| formula | space group | case | method | remark | result |
|---|---|---|---|---|---|
| ordered Hf0.5Zr0.5O2 | Pc, monoclinic | nearest-neighbor N_O–Ga_Hf pair, polar ortho. phase, Hf and Zr (001) planes stacked alternately, O site of coordination number 3, net charge +3, C1 defect symmetry | PBEsol at r2SCAN's lattice | further local modes may be missing | length of the shortest N–O bond at the defect center 1.311 Å |
| monoclinic ZrO2 | - | nearest-neighbor N_O–Ga_Zr pair, defect charge +3, O site with CN = 3, C1 point symmetry | HSE06 at r2SCAN's lattice | - | length of the shortest N–O bond at the defect center 1.287 Å |
| bixbyite In2O3 | Ia-3 | N on O's site, charge +3, C1 symmetry | HSE06 at r2SCAN's lattice | - | d(N–O) at the defect 1.252 Å |